DFT results

Formula & Symmetry & Functional & Calculated bandgap [eV] \\
\hline
Pd3P2Se6S2 & P-3m1, No. 164 & r²SCAN+rVV10 & 1.4 \\
ordered Ba0.5Ca0.5CdSnP2 & R3m, No. 160 & hybrid DFT (HSE06) & 0.4 \\